Relaxed structures from a DFT study of interstitial W in Bi3SbTe6 (R-3m)

They can include metastable forms and reference structures, such as a clean host or a free molecule. Learned potentials proposed many of the starting structures, and made any amorphous part.

A periodic cell (Bi18Sb6Te36W, charge +1, atomic moments summing to 0.9 μB), relaxed in r2SCAN+rVV10 with forces of up to 0.11 eV/Å left:
61
Lattice="-4.3691 -2.5225 -10.4233 8.7383 5.045 -10.4233 0 -15.1351 0" pbc="T T T"
Te 4.351 -5.022 -20.822
Te 4.343 -12.607 -20.735
Sb 4.426 -7.611 -18.802
Bi 4.287 -0.044 -18.76
Te 2.06 -13.909 -17.063
Te 4.38 -10.028 -17.061
Te 2.312 -6.355 -17.097
Te 4.313 -2.565 -16.982
Te 0.096 -5.114 -14.383
Te 0.001 -12.649 -14.169
Te 4.393 -12.575 -14.236
Te 4.382 -5.116 -14.165
Te 2.136 -1.224 -14.191
Te 6.65 -1.236 -14.167
Te 6.469 -8.799 -14.12
Te 2.201 -8.742 -14.144
Bi -2.174 -3.75 -12.567
Bi 2.193 -11.319 -12.484
Bi 6.599 -3.808 -12.456
Bi 2.19 -3.745 -12.453
Bi 4.388 0.026 -12.482
Bi -2.175 -11.388 -12.429
Bi 6.527 -11.328 -12.434
Bi -0.03 -7.553 -12.4
Sb 4.341 -7.51 -12.436
Sb 0.078 0.028 -12.416
Te 2.168 -13.872 -10.513
Te 4.357 -2.519 -10.478
Te -2.148 -13.919 -10.411
Te -0.004 -10.096 -10.375
Te 4.369 -10.115 -10.371
Te 6.545 -6.303 -10.382
Te 2.164 -6.249 -10.396
Te -0.005 -2.519 -10.428
Te 6.533 1.25 -10.401
Te -2.183 -6.308 -10.296
Bi 2.123 -1.294 -8.486
Bi 0.043 -12.595 -8.384
Sb 4.34 -12.539 -8.414
Sb -0.144 -5.087 -8.446
Bi -2.215 -1.328 -8.369
Bi -2.217 -8.846 -8.321
Bi 6.53 -8.806 -8.336
Bi 2.172 -8.744 -8.337
Bi 4.419 -5.016 -8.343
Bi 6.524 -1.287 -8.336
Te 2.249 -11.322 -6.686
Te -2.183 -3.848 -6.652
Te -2.19 -11.443 -6.639
Te -0.022 -7.492 -6.635
Te 4.339 -7.493 -6.559
Te 2.144 -3.683 -6.594
Te 4.261 0.01 -6.563
Te 0.07 -0.047 -6.515
W 2.219 -1.282 -5.024
Te 2.215 -13.795 -3.878
Te 0.023 -10.135 -3.776
Te -0.015 -2.576 -3.828
Te 2.125 -6.29 -3.708
Bi -0.027 -12.635 -1.991
Sb 0.008 -5.106 -2.024

A periodic cell (Bi36Sb12Te72W, charge +3, atomic moments summing to 2.5 μB), relaxed in r2SCAN+rVV10:
121
Lattice="-4.3691 -12.6126 10.4233 -13.1074 2.5225 10.4233 -13.1074 -2.5225 -10.4233" pbc="T T T"
Te -15.345 -3.815 -6.635
Te -13.116 -2.528 -3.78
Te -15.347 -6.287 -3.724
Te -17.486 -2.578 -3.726
Te -8.725 -2.577 -3.723
Bi -15.387 -8.817 -1.987
Sb -17.487 -5.07 -1.996
Bi -13.11 -5.054 -2.01
Sb -8.733 -5.044 -1.999
Bi -19.708 -1.372 -1.965
Bi -15.33 -1.295 -2.034
Bi -10.938 -1.284 -2.021
Bi -6.546 -1.277 -2.019
Te -17.446 -15.121 0.018
Te -19.657 -11.351 0.024
Te -17.485 -7.573 -0.005
Te -13.11 -7.593 0.017
Te -24.028 -3.779 0.026
Te -19.673 -3.793 0.002
Te -15.295 -3.784 0.018
Te -10.923 -3.785 0.022
Te -6.545 -3.784 0.023
Te -4.352 0.006 0.043
Te -15.315 -11.342 0.088
Te -21.85 -0.033 0.09
Bi -21.821 -10.19 2.04
Bi -24.102 -6.232 2.042
Sb -13.104 -2.527 2.042
Sb -4.355 -2.497 2.039
Bi -19.628 -13.88 2.067
Bi -15.277 -13.86 2.128
Sb -17.472 -10.08 2.122
Bi -13.093 -10.076 2.128
Bi -19.681 -6.321 2.098
Bi -15.292 -6.289 2.058
Bi -10.908 -6.286 2.064
Bi -6.52 -6.27 2.073
Bi -26.201 -2.482 2.067
Sb -21.832 -2.519 2.125
Bi -17.466 -2.534 2.063
Bi -8.733 -2.519 2.053
Te -24.125 -8.882 3.747
Te -21.826 -12.635 3.845
Te -17.495 -12.544 3.819
Te -19.645 -8.87 3.785
Te -6.589 -8.861 3.776
Te -15.365 -8.844 3.801
Te -10.861 -8.844 3.809
Te -17.491 -5.06 3.821
Te -26.228 -5.017 3.846
Te -21.869 -5.016 3.786
Te -13.117 -4.99 3.768
Te -8.732 -5.041 3.823
Te -4.362 -4.984 3.764
Te -23.98 -1.307 3.82
Te -19.711 -1.317 3.81
Te -15.252 -1.307 3.778
Te -10.992 -1.295 3.762
Te -6.495 -1.29 3.765
Te -13.107 -12.612 3.88
Te -13.102 -7.567 6.598
Te -21.809 -7.544 6.634
Te -4.394 -7.545 6.623
Te -17.452 0.017 6.64
Te -8.723 -0.035 6.621
Te -19.618 -11.307 6.695
Te -15.352 -11.325 6.673
Te -10.845 -11.324 6.675
Te -6.571 -11.302 6.686
Te -17.473 -7.626 6.665
Te -8.728 -7.633 6.662
Te -23.953 -3.759 6.706
Te -6.5 -3.754 6.684
Te -19.692 -3.736 6.69
Te -15.23 -3.733 6.67
Te -10.979 -3.744 6.66
Te -13.07 -0.037 6.678
Te -24.181 -11.277 6.758
Te -26.214 -7.746 6.762
Bi -13.117 -10.103 8.347
Bi -15.297 -6.311 8.348
Bi -10.939 -6.318 8.349
Sb -17.499 -10.103 8.367
Sb -8.741 -10.092 8.37
Bi -21.834 -10.014 8.417
Bi -4.385 -9.993 8.417
Bi -23.93 -6.289 8.449
Bi -19.639 -6.289 8.402
Bi -6.586 -6.299 8.405
Bi -8.751 -2.566 8.406
Bi -17.479 -2.506 8.402
Sb -13.115 -2.526 8.368
Bi -10.848 1.194 8.411
Bi -15.259 1.279 8.363
Sb -26.209 -10.081 8.74
Te -21.867 -12.602 10.44
Te -13.102 -12.595 10.446
Te -19.663 -8.826 10.45
Te -15.289 -8.825 10.414
Te -10.904 -8.834 10.399
Te -21.849 -5.062 10.423
Te -13.102 -5.018 10.395
Te -17.477 -12.6 10.468
Te -24.019 -8.828 10.501
Te -17.451 -5.05 10.452
Te -8.766 -5.06 10.456
Te -15.275 -1.247 10.461
Sb -13.107 -7.573 12.211
Bi -15.393 -11.377 12.433
Bi -10.82 -11.371 12.445
Bi -15.243 -3.668 12.427
Bi -19.679 -11.364 12.496
Bi -17.49 -7.643 12.463
Sb -21.819 -7.548 12.546
Bi -24.021 -11.346 12.552
Te -13.11 -9.953 14.141
Te -21.843 -10.029 14.241
Te -15.179 -6.354 14.151
Te -17.498 -10.109 14.258
W -13.103 -7.562 15.603
Te -15.144 -8.745 17.166

A periodic cell (Bi36Sb12Te72W, charge +3, atomic moments summing to 2.5 μB), relaxed in r2SCAN+rVV10:
121
Lattice="-4.3691 -12.6126 10.4233 -13.1074 2.5225 10.4233 -13.1074 -2.5225 -10.4233" pbc="T T T"
Te -15.24 -3.875 -6.692
W -13.115 -5.039 -5.215
Te -15.243 -6.234 -3.757
Te -17.5 -2.565 -3.753
Te -13.112 -2.612 -3.788
Te -10.991 -6.244 -3.74
Te -8.719 -2.564 -3.742
Bi -19.722 -1.251 -2.055
Bi -15.246 -8.891 -2.032
Sb -17.505 -4.957 -2.002
Sb -8.755 -4.981 -2.017
Bi -15.361 -1.259 -1.994
Bi -10.865 -1.257 -1.981
Bi -6.52 -1.247 -2.048
Bi -13.12 -5.033 -1.756
Te -19.663 -11.364 0.019
Te -15.301 -11.358 -0.005
Te -21.851 -7.566 0.026
Te -17.458 -7.56 -0.004
Te -8.774 -7.558 -0.007
Te -19.668 -3.79 -0.002
Te -6.567 -3.795 0.008
Te -21.88 -0.021 -0.003
Te -17.487 -0.013 -0.022
Te -13.12 -0.021 0.003
Te -8.759 -0.029 -0.015
Te -4.36 -0.022 0.008
Te -13.125 -7.606 0.055
Te -15.344 -3.771 0.062
Te -10.905 -3.777 0.054
Bi -26.231 -2.548 1.758
Bi -19.634 -13.803 2.008
Bi -15.359 -13.829 2.024
Sb -17.48 -10.047 2.018
Bi -23.98 -6.317 1.995
Bi -19.617 -6.33 2.049
Sb -21.829 -2.631 1.986
Sb -4.429 -2.626 1.97
Bi -21.854 -10.101 2.052
Bi -13.115 -10.118 2.113
Bi -15.316 -6.3 2.104
Bi -10.91 -6.309 2.1
Bi -6.618 -6.342 2.058
Bi -17.494 -2.526 2.114
Sb -13.112 -2.507 2.076
Bi -8.737 -2.529 2.122
Te -24.105 -8.85 3.736
Te -21.837 -5.014 3.749
Te -4.42 -5.022 3.742
Te -24.092 -1.347 3.749
Te -13.156 -12.659 3.827
Te -21.84 -12.638 3.81
Te -17.497 -12.521 3.754
Te -19.61 -8.871 3.761
Te -15.374 -8.873 3.786
Te -10.877 -8.882 3.779
Te -6.646 -8.886 3.765
Te -26.227 -4.964 3.795
Te -13.125 -4.992 3.79
Te -19.786 -1.317 3.761
Te -15.255 -1.289 3.779
Te -11.002 -1.294 3.782
Te -6.48 -1.32 3.756
Te -17.498 -5.05 3.858
Te -8.757 -5.063 3.862
Te -6.628 -11.312 6.648
Te -21.868 -7.556 6.617
Te -13.108 -7.569 6.61
Te -4.349 -7.537 6.594
Te -15.239 -3.769 6.649
Te -13.116 -0.068 6.637
Te -17.492 -0.003 6.57
Te -8.735 -0.009 6.564
Te -24.096 -11.323 6.655
Te -19.601 -11.34 6.688
Te -15.347 -11.34 6.693
Te -10.859 -11.315 6.671
Te -26.209 -7.671 6.663
Te -17.489 -7.631 6.691
Te -8.728 -7.626 6.694
Te -10.981 -3.771 6.65
Te -19.77 -3.746 6.664
Te -6.45 -3.745 6.663
Bi -4.385 -10.076 8.31
Bi -17.511 -2.538 8.307
Bi -8.741 -2.532 8.311
Bi -15.333 1.25 8.325
Bi -10.919 1.243 8.317
Sb -26.232 -10.15 8.394
Bi -21.855 -10.095 8.37
Sb -17.485 -10.107 8.42
Bi -13.116 -10.082 8.378
Sb -8.76 -10.102 8.41
Bi -24.076 -6.405 8.428
Bi -19.721 -6.329 8.378
Bi -15.292 -6.332 8.381
Bi -10.952 -6.33 8.385
Bi -6.518 -6.3 8.362
Sb -13.127 -2.552 8.353
Te -24.051 -8.832 10.404
Te -19.673 -8.827 10.425
Te -15.303 -8.835 10.428
Te -10.934 -8.843 10.431
Te -17.481 -5.034 10.447
Te -13.114 -5.037 10.426
Te -15.338 -1.286 10.365
Te -10.887 -1.288 10.359
Sb -21.85 -7.569 12.442
Sb -13.116 -7.557 12.43
Bi -15.376 -3.802 12.413
Bi -24.087 -11.374 12.491
Bi -19.65 -11.34 12.47
Bi -15.311 -11.338 12.475
Bi -10.887 -11.344 12.478
Bi -17.49 -7.591 12.478
Te -17.494 -10.102 14.246
Te -21.877 -10.046 14.156
Te -13.114 -10.034 14.162
Te -15.257 -6.33 14.161
Te -15.233 -8.798 17.055
Te -17.482 -10.071 20.787

A periodic cell (Bi18Sb6Te36W, charge +6), relaxed in HSE06:
61
Lattice="-4.3691 -2.5225 -10.4233 8.7383 5.045 -10.4233 0 -15.1351 0" pbc="T T T"
Te 4.376 -5.104 -20.793
Sb 4.383 -7.317 -19.002
Bi 4.332 -0.185 -19.044
Te 2.274 -6.314 -17.103
Te 4.39 -10.146 -17.012
Te 4.327 -2.504 -17.044
Te 2.234 1.289 -16.919
W 4.383 2.531 -16.391
Te -0.012 -5.034 -14.277
Te -0.016 -12.67 -14.185
Te 2.214 -8.804 -14.161
Te 4.378 -5.129 -14.219
Te 2.126 -1.245 -14.184
Te 6.59 -1.248 -14.161
Te 6.515 -8.805 -14.15
Te 4.384 2.531 -13.886
Sb 4.439 -7.598 -12.566
Bi -0.006 -7.538 -12.557
Bi 6.576 -3.803 -12.558
Sb -0.032 -0.017 -12.604
Bi -2.246 -11.295 -12.547
Bi 2.203 -3.864 -12.546
Bi -2.089 -3.79 -12.468
Bi 1.919 -11.225 -12.347
Bi 4.345 -0.292 -12.346
Bi 6.779 3.914 -12.282
Te -2.163 -13.847 -10.447
Te -0.075 -10.052 -10.437
Te 4.342 -10.084 -10.445
Te -2.202 -6.338 -10.417
Te 2.137 -6.269 -10.37
Te 6.517 -6.305 -10.416
Te 4.364 -2.606 -10.436
Te -4.332 -2.5 -10.395
Te 0.033 -2.516 -10.447
Te 6.545 1.236 -10.444
Te 2.235 1.291 -10.344
Bi -1.956 -16.262 -8.587
Bi 6.374 -8.768 -8.622
Sb 0.223 -5.157 -8.58
Sb 4.143 2.392 -8.566
Bi -0.039 -12.567 -8.323
Bi 2.161 -8.879 -8.308
Bi -2.214 -8.767 -8.256
Bi 4.408 -5.1 -8.255
Bi 2.204 -1.316 -8.323
Bi 6.498 -1.256 -8.307
Te -2.274 -11.374 -6.682
Te 2.218 -11.419 -6.67
Te 0.037 -7.485 -6.681
Te 2.119 -3.849 -6.682
Te 4.327 0.064 -6.67
Te 4.363 -7.612 -6.622
Te -2.223 -3.735 -6.589
Te 0.021 0.013 -6.649
Te 0.004 -10.105 -3.854
Te 2.116 -6.256 -3.796
Te 2.248 1.299 -3.762
Te 0.001 -2.568 -3.726
Sb 0.008 -4.969 -2.143
Bi 0.041 -12.525 -2.045

A periodic cell (Bi18Sb6Te36W, charge +5, net moment 1 μB), relaxed in HSE06 with forces of up to 0.10 eV/Å left:
61
Lattice="-4.3691 -2.5225 -10.4233 8.7383 5.045 -10.4233 0 -15.1351 0" pbc="T T T"
Te 4.361 -5.054 -20.811
Bi 4.505 -0.092 -18.855
Sb 4.312 -7.554 -18.742
Te 4.344 -10.024 -17.062
Te 2.25 -6.317 -17.081
Te 4.42 -2.559 -17.105
Te 1.991 1.146 -17.088
Te 4.429 -12.567 -14.232
Te 2.278 -8.812 -14.173
Te 6.496 -8.784 -14.205
Te -0.023 -5.088 -14.186
Te 4.345 -5.086 -14.164
Te 6.595 -1.234 -14.186
Te 0.048 -12.843 -14.095
Te 2.018 -1.123 -14.132
Bi -2.225 -11.443 -12.519
Bi 0.069 -7.63 -12.504
Sb 4.375 -7.514 -12.511
Bi 2.118 -3.739 -12.535
Bi 4.423 0.096 -12.508
Bi 6.632 3.816 -12.519
Bi 2.399 -11.271 -12.364
Bi -2.177 -3.956 -12.366
Bi 6.477 -3.712 -12.434
Sb 0.068 -0.043 -12.138
Te 0.001 -10.137 -10.451
Te 4.419 -10.074 -10.492
Te 4.367 -2.529 -10.45
Te 6.577 1.237 -10.462
Te -2.215 -13.894 -10.364
Te -2.198 -6.31 -10.41
Te 2.187 -6.279 -10.43
Te 6.567 -6.339 -10.413
Te -4.355 -2.529 -10.424
Te 2.227 1.259 -10.353
Te 0.041 -2.525 -10.345
Sb 4.539 2.394 -8.725
Bi 2.197 -8.627 -8.564
Bi -0.178 -12.744 -8.502
Bi 6.702 -1.311 -8.455
Bi -2.151 -8.928 -8.356
Bi 6.538 -8.683 -8.356
Bi 4.342 -4.958 -8.353
Sb 0.016 -5.057 -8.281
Bi -2.252 -1.32 -8.338
Bi 2.058 -1.233 -8.323
Te -2.252 -11.432 -6.673
Te 0.053 -7.511 -6.718
Te 4.333 -7.542 -6.69
Te 4.363 0.246 -6.696
Te -0.075 -15.146 -6.62
Te -2.131 -3.853 -6.642
Te 2.128 -3.812 -6.632
Te 2.076 -11.334 -6.516
W 4.068 -12.397 -5.419
Te -0.01 -10.101 -3.8
Te 2.143 -6.334 -3.768
Te 0.051 -2.611 -3.762
Te 2.465 1.396 -3.588
Sb 0.069 -5.116 -2.173
Bi -0.127 -12.553 -2.055

A periodic cell (Bi18Sb6Te36W, charge +4, net moment 2 μB), relaxed in HSE06:
61
Lattice="-4.3691 -2.5225 -10.4233 8.7383 5.045 -10.4233 0 -15.1351 0" pbc="T T T"
Bi 4.48 -0.07 -18.83
Sb 4.322 -7.531 -18.735
Te 2.011 1.154 -17.191
Te 4.321 -10.015 -17.066
Te 2.226 -6.282 -17.113
Te 4.413 -2.536 -17.096
Te 4.444 2.56 -14.251
Te 2.255 -8.795 -14.191
Te 6.516 -8.748 -14.206
Te -0.011 -5.092 -14.192
Te 4.327 -5.069 -14.166
Te 6.621 -1.213 -14.186
Te 0.014 -12.861 -14.078
Te 1.981 -1.123 -14.066
Bi -2.264 -11.379 -12.453
Bi 2.338 -11.314 -12.467
Bi 0.042 -7.635 -12.469
Sb 4.364 -7.507 -12.535
Bi -2.173 -3.906 -12.453
Bi 2.115 -3.836 -12.45
Bi 6.522 -3.711 -12.473
Bi 6.629 3.828 -12.534
Bi 4.493 0.116 -12.449
Sb -0.021 -15.132 -12.117
Te 4.38 -10.079 -10.517
Te 6.577 1.266 -10.517
Te 2.177 -13.876 -10.411
Te 0.019 -10.13 -10.43
Te -2.182 -6.307 -10.426
Te 2.184 -6.308 -10.423
Te 6.552 -6.306 -10.424
Te 4.343 -2.485 -10.427
Te -2.197 -13.87 -10.325
Te -0.011 -2.537 -10.328
Sb 4.392 -12.583 -8.701
Bi -0.109 -12.724 -8.372
Bi -2.151 -8.895 -8.387
Bi 2.245 -8.753 -8.427
Bi 6.548 -8.699 -8.415
Bi 4.322 -4.984 -8.38
Bi 2.026 -1.307 -8.388
Bi 6.65 -1.242 -8.428
Bi -2.254 -16.433 -8.314
Sb 0.004 -5.103 -8.316
Te 2.38 -11.474 -6.76
Te 4.365 0.223 -6.769
Te -2.256 -11.39 -6.655
Te 0.039 -7.543 -6.686
Te 4.38 -7.523 -6.672
Te 2.111 -3.826 -6.656
Te -2.142 -3.86 -6.639
Te -0.071 -0.041 -6.588
W 4.368 2.494 -5.229
Te -0.047 -10.079 -3.767
Te 0.048 -2.596 -3.785
Te 2.144 -6.327 -3.743
Te 2.367 -13.767 -3.642
Sb 0.051 -5.075 -2.103
Bi -0.106 -12.538 -2.013
Te 0.002 -7.57 -0.006
Te 0.004 0.002 -0.004

A periodic cell (Bi18Sb6Te36W, charge +3, net moment 3 μB), relaxed in HSE06:
61
Lattice="-4.3691 -2.5225 -10.4233 8.7383 5.045 -10.4233 0 -15.1351 0" pbc="T T T"
Sb 4.332 -7.545 -18.767
Bi 4.454 -0.07 -18.828
Te 2.064 1.191 -17.152
Te 4.332 -10.015 -17.081
Te 2.234 -6.294 -17.124
Te 4.406 -2.537 -17.086
Te 2.261 -8.796 -14.174
Te 6.509 -8.759 -14.19
Te -0.007 -5.086 -14.192
Te 4.337 -5.083 -14.153
Te 6.621 -1.212 -14.173
Te 4.431 2.557 -14.247
Te 0.022 -12.777 -14.121
Te 2.055 -1.158 -14.12
Bi 0.041 -7.621 -12.467
Sb 4.369 -7.524 -12.502
Bi 2.126 -3.831 -12.45
Bi 6.528 -3.722 -12.469
Bi 6.615 3.818 -12.514
Bi -2.255 -11.379 -12.449
Bi 2.336 -11.318 -12.449
Bi -2.163 -3.887 -12.45
Bi 4.475 0.114 -12.447
Sb 0.016 -15.124 -12.232
Te 4.379 -10.084 -10.487
Te 6.564 1.266 -10.487
Te -2.196 -13.875 -10.359
Te 0.021 -10.128 -10.427
Te -2.185 -6.304 -10.426
Te 2.185 -6.305 -10.426
Te 6.554 -6.307 -10.426
Te -0.008 -2.532 -10.359
Te 4.347 -2.485 -10.426
Te 2.184 1.261 -10.419
Sb 4.353 2.514 -8.585
Bi -0.101 -12.725 -8.397
Bi -2.159 -8.887 -8.384
Bi 2.242 -8.774 -8.417
Bi 6.536 -8.72 -8.405
Bi 4.33 -4.992 -8.383
Bi 2.037 -1.293 -8.399
Bi 6.629 -1.236 -8.416
Bi -2.24 -16.427 -8.336
Sb 0.001 -5.089 -8.344
Te -2.253 -11.396 -6.675
Te 2.3 -11.44 -6.717
Te 0.033 -7.531 -6.7
Te 4.376 -7.527 -6.664
Te -2.138 -3.851 -6.659
Te 2.111 -3.819 -6.675
Te 4.351 0.144 -6.717
Te -0.058 -0.034 -6.6
W 4.368 2.521 -5.228
Te -0.038 -10.076 -3.769
Te 0.039 -2.595 -3.768
Te 2.135 -6.316 -3.727
Te 2.317 1.338 -3.691
Sb 0.038 -5.065 -2.077
Bi -0.079 -12.542 -2.024
Te 0.001 -7.568 -0.004
Te 0.003 0.002 -0.003

A periodic cell (Bi18Sb6Te36W, charge +2, net moment 2 μB), relaxed in HSE06:
61
Lattice="-4.3691 -2.5225 -10.4233 8.7383 5.045 -10.4233 0 -15.1351 0" pbc="T T T"
Sb 4.338 -7.552 -18.79
Bi 4.422 -0.058 -18.825
Te 2.229 -6.299 -17.158
Te 4.341 -10.014 -17.112
Te 4.387 -2.531 -17.093
Te 2.239 1.291 -16.977
Te 0.031 -12.835 -14.164
Te 2.267 -8.813 -14.157
Te 6.523 -8.763 -14.179
Te -0.009 -5.108 -14.216
Te 4.335 -5.075 -14.168
Te 6.606 -1.198 -14.157
Te 2.009 -1.12 -14.164
Te 4.443 2.564 -14.232
Bi -2.241 -11.371 -12.515
Bi 2.331 -11.326 -12.452
Bi 0.02 -7.634 -12.477
Bi -2.139 -3.827 -12.495
Bi 2.138 -3.822 -12.516
Bi 6.509 -3.734 -12.477
Bi 4.463 0.114 -12.452
Bi 6.628 3.827 -12.489
Sb 4.385 -7.573 -12.445
Sb 0.062 0.037 -12.213
Te 4.378 -10.068 -10.499
Te 2.188 -6.303 -10.453
Te 6.576 1.257 -10.5
Te -2.186 -13.866 -10.369
Te 0.012 -10.137 -10.431
Te -2.192 -6.288 -10.447
Te 6.565 -6.322 -10.445
Te -4.345 -2.508 -10.435
Te 0.005 -2.527 -10.37
Te 4.334 -2.488 -10.429
Te 2.157 1.245 -10.415
Bi -0.084 -12.707 -8.387
Bi -2.18 -8.866 -8.415
Bi 2.236 -8.791 -8.438
Bi 6.529 -8.754 -8.399
Sb -0.002 -5.079 -8.37
Bi 4.34 -5.021 -8.415
Bi -2.202 -1.271 -8.364
Bi 2.06 -1.286 -8.386
Bi 6.613 -1.237 -8.438
Sb 4.302 2.484 -8.156
Te -2.267 -11.383 -6.692
Te 0.029 -7.533 -6.737
Te 4.371 -7.546 -6.669
Te -2.133 -3.845 -6.689
Te 2.116 -3.839 -6.692
Te -0.04 -15.156 -6.587
Te 2.108 -11.321 -6.532
Te 4.359 -0.08 -6.533
W 4.359 2.517 -5.434
Te 2.306 -13.8 -3.81
Te -0.055 -10.069 -3.794
Te 0.042 -2.584 -3.754
Te 2.14 -6.319 -3.745
Bi -0.017 -12.549 -2.069
Sb 0.002 -5.031 -2.022
Te 0.005 -7.566 -0.028

A periodic cell (Bi18Sb6Te36W, charge -2), relaxed in HSE06:
61
Lattice="-4.3691 -2.5225 -10.4233 8.7383 5.045 -10.4233 0 -15.1351 0" pbc="T T T"
Sb 4.344 -7.597 -18.846
Bi 4.303 -0.061 -18.796
Te 2.157 -13.867 -17.104
Te 4.348 -9.998 -17.143
Te 2.225 -6.388 -16.992
Te 4.422 -2.502 -16.985
Te 4.417 -12.566 -14.356
Te 0.111 -12.757 -14.252
Te 0.032 -5.065 -14.251
Te 4.386 -4.915 -14.278
Te 2.111 -1.252 -14.28
Te 6.683 -1.205 -14.298
Te 6.508 -8.784 -14.158
Te 2.243 -8.829 -14.148
Bi 4.441 0.037 -12.655
Bi 2.203 -3.78 -12.553
Sb 0.005 -0.024 -12.571
Bi 2.234 -11.407 -12.525
Bi -2.192 -11.333 -12.497
Bi -2.155 -3.791 -12.467
Bi 6.556 -3.738 -12.543
Bi 6.562 3.76 -12.534
Sb 4.392 -7.614 -12.443
Bi 0.039 -7.549 -12.413
Te -4.2 -10.145 -10.602
Te 4.398 -9.895 -10.617
Te -0.111 -2.599 -10.537
Te 6.455 1.181 -10.469
Te -2.167 -13.864 -10.41
Te 0.046 -10.154 -10.419
Te 8.709 -10.102 -10.436
Te -2.194 -6.323 -10.425
Te 2.199 -6.298 -10.401
Te 6.526 -6.231 -10.428
Te 4.395 -2.354 -10.377
Te 2.326 1.195 -10.399
W 4.404 0.075 -8.69
Sb 4.287 -12.393 -8.435
Bi -2.207 -8.847 -8.394
Bi 2.16 -8.849 -8.398
Bi 6.528 -8.813 -8.41
Sb -0.036 -5.09 -8.433
Bi 6.737 -1.423 -8.38
Bi -2.203 -1.271 -8.418
Bi 0.013 -12.646 -8.297
Bi 4.353 -5.024 -8.29
Bi 2.006 -1.355 -8.344
Te -2.262 -11.399 -6.687
Te 0.013 -7.55 -6.71
Te -2.17 -3.839 -6.743
Te 2.194 -11.388 -6.564
Te 4.34 -7.578 -6.629
Te 2.091 -3.88 -6.601
Te -0.091 -15.147 -6.534
Te 4.304 0.005 -6.142
Te 2.205 -13.814 -3.758
Te -0.012 -10.085 -3.804
Te 2.166 -6.267 -3.766
Te -0.032 -2.616 -3.845
Sb 0.028 -5.056 -2.123
Bi -0.001 -12.579 -1.976

A periodic cell (Bi18Sb6Te36W, charge -4), relaxed in HSE06:
61
Lattice="-4.3691 -2.5225 -10.4233 8.7383 5.045 -10.4233 0 -15.1351 0" pbc="T T T"
Te 4.395 -5.101 -20.781
Sb 4.449 -7.574 -18.843
Bi 4.263 -0.053 -18.714
Te 2.403 -6.331 -17.13
Te 2.098 -13.845 -17.007
Te 4.366 -10.021 -16.995
Te 4.338 -2.559 -16.986
Te 0.032 -5.05 -15.194
Te 0.043 -12.641 -14.085
Te 6.568 -8.81 -14.084
Te 2.246 -8.683 -14.125
Te 4.39 -5.109 -14.099
Te 2.16 -1.242 -14.098
Te 6.632 -1.238 -14.085
Te 4.437 2.563 -14.13
Bi 1.271 -4.32 -12.574
Bi 2.274 -11.228 -12.457
Sb 4.396 -7.5 -12.522
Bi -0.182 -7.067 -12.523
Bi -1.832 -4.208 -12.528
Bi 6.547 -3.768 -12.457
Sb 0.092 -0.038 -12.521
Bi 4.402 -0.045 -12.455
Bi 6.654 3.78 -12.355
Bi -2.118 -11.302 -12.349
Te -2.126 -13.828 -10.433
Te 2.233 -13.803 -10.386
Te 4.457 -10.095 -10.43
Te 6.657 -6.331 -10.382
Te 4.36 -2.549 -10.386
Te 6.542 1.278 -10.361
Te 0.027 -10.047 -10.331
Te -4.304 -2.55 -10.326
Te 2.277 -6.343 -10.153
Te 0.03 -2.451 -10.153
Te -2.239 -6.354 -10.13
Sb 4.419 -12.57 -8.417
Bi 0.056 -12.509 -8.36
Bi 6.688 -8.862 -8.356
Bi 4.486 -5.172 -8.445
Bi 6.514 -1.303 -8.436
Bi 2.15 -1.127 -8.444
Bi -2.265 -8.92 -8.293
Bi 2.232 -8.813 -8.281
Sb -0.079 -5.109 -8.336
Bi -2.135 -1.261 -8.273
Te 2.139 -3.829 -6.839
Te 4.473 0.17 -6.704
Te 0.043 -15.088 -6.568
Te -2.183 -11.468 -6.587
Te 2.262 -11.42 -6.577
Te -0.042 -7.583 -6.636
Te 4.446 -7.582 -6.566
Te -2.203 -3.842 -6.632
Te 2.051 -6.447 -4.202
Te -0.169 -2.591 -4.21
W 2.203 -3.79 -4.116
Te 0.088 -10.086 -3.707
Te 2.359 1.212 -3.704
Sb 0.466 -4.806 -2.145
Bi 0.166 -12.63 -2.036

A periodic cell (Bi18Sb6Te36W, charge -3, net moment 1 μB), relaxed in HSE06:
61
Lattice="-4.3691 -2.5225 -10.4233 8.7383 5.045 -10.4233 0 -15.1351 0" pbc="T T T"
Bi 2.799 -3.85 -18.774
Bi 4.468 -0.879 -18.672
Sb 4.153 -7.177 -18.636
Te 4.365 -9.966 -17.155
Te 2.204 1.143 -17.168
W 4.479 -5.124 -16.766
Te 2.113 -6.524 -16.713
Te 4.328 -2.52 -16.119
Te 0.058 -4.992 -14.253
Te 4.393 2.506 -14.268
Te 0.076 -12.662 -14.248
Te 2.268 -8.889 -14.2
Te 6.677 -1.166 -14.157
Te 6.532 -8.821 -14.146
Te 2.013 -1.16 -14.093
Te 4.336 -5.207 -14.02
Bi -2.064 -11.351 -12.557
Bi 0.029 -7.552 -12.588
Bi -2.144 -3.758 -12.511
Bi 6.64 -3.789 -12.516
Bi 4.385 0.093 -12.452
Bi 6.576 3.686 -12.495
Sb -0.079 -15.044 -12.387
Bi 2.164 -11.318 -12.449
Sb 4.496 -7.748 -12.305
Bi 2.138 -3.642 -12.342
Te -2.051 -6.173 -10.616
Te 6.576 1.295 -10.587
Te 0.043 -10.044 -10.481
Te 6.496 -6.349 -10.545
Te 4.417 -2.511 -10.452
Te -0.018 -2.434 -10.475
Te 2.153 -13.858 -10.418
Te -2.234 -13.755 -10.4
Te 4.407 -10.133 -10.42
Te 2.234 -6.317 -10.424
Bi 4.259 -5.064 -8.513
Bi -2.259 -16.376 -8.392
Bi -0.067 -12.571 -8.408
Bi 6.565 -8.873 -8.367
Bi 2.126 -8.826 -8.402
Sb -0.055 -5.074 -8.426
Bi 2.247 -1.201 -8.413
Bi -2.662 -8.771 -8.345
Sb 4.424 2.477 -8.29
Te -0.05 -7.455 -6.765
Te -2.168 -3.904 -6.814
Te 2.16 -3.789 -6.752
Te 4.455 0.044 -6.753
Te -0.012 -15.11 -6.708
Te 2.247 -11.387 -6.715
Te 4.369 -7.565 -6.698
Te -1.97 -11.404 -6.112
Te 0.041 -2.509 -3.859
Te 2.259 -13.731 -3.775
Te 0.095 -10.031 -3.808
Te 2.179 -6.236 -3.833
Sb 0.071 -4.956 -2.133
Bi 0.047 -12.681 -2.006
Te 0.064 -7.526 -0.293
Te 0.025 -0.014 -0.06
